Calculated properties

At the r2SCAN meta-GGA level, a neutral vacant N site (Va<sub>N</sub>) in cubic AuCa<sub>3</sub>N [Pm-3m, #221] shows a change of the net moment by a vacancy of 0.00 μB.
According to r2SCAN meta-GGA, a neutral S vacancy in Ca$_6$Bi$_2$S$_9$ [C2/c, monoclinic] has a change of the net moment by a vacancy of 0.00 μB.